{"compound": "elemental silicon (Si)", "space_group": "Fd-3m, no. 227", "system": "ordered Sn-for-Si substitution (1 per 8 Si sites), neutral Si7Sn cell of symmetry P-43m", "method": "RPBE", "mean lattice parameter ⟨a⟩ (host-cell basis) [angstrom]": 5.645}